Calculated properties

isolated HfO2(110) slab of 5 cation layers cleaved from the bulk polar orthorhombic Pmn21 phase, ε_∥ = -3% (biaxial), both faces clean, (hkl) in the 3.4 × 5.1 × 3.8 Å setting
functional: r²SCAN+rVV10
remark: not checked against measurements
mean bond length in cation layer 1 (counted from the surface, mean of both faces): 2.105 Å
mean bond length in cation layer 2 (counted from the surface, mean of both faces): 2.109 Å
mean bond length in cation layer 3 (counted from the surface, mean of both faces): 2.108 Å

free-standing (100) slab of monoclinic (P21/c) ZrO2 with 6 cation layers, +1.5% in-plane biaxial strain, unpassivated
functional: r²SCAN+rVV10
remark: not checked against measurements
mean bond length in cation layer 1 (counted from the surface, mean of both faces): 2.088 Å
mean bond length in cation layer 2 (counted from the surface, mean of both faces): 2.148 Å
mean bond length in cation layer 3 (counted from the surface, mean of both faces): 2.152 Å